Calculated properties

DFT (PBEsol) run on AuIrRb4C4 (P-3m1) finished: m_e* = 0.25 m_e
mBJ run on Na2CO3 (C2/m), +1.5% biaxial strain in the (001) plane (remark: doubtful) finished: m_e* = 3.71 m_e
vdW-DF-cx run on TiO2-II (Pbcn), +1.5% biaxial strain in the (010) plane (remark: doubtful) finished: m_e* = 1.99 m_e [measured: unstrained TiO2 (anatase, I41/amd): electron mass 1 m_e (smallest effective mass, slightly oxygen-deficient)]
PBE+D3(BJ) run on AlSb (F-43m), under biaxial strain of +2.4% in the (111) plane, other dimensions fixed finished: m_e* = 0.16 m_e [measured: unstrained AlSb (zincblende, F-43m): electron mass 0.39 m_e (X minimum)]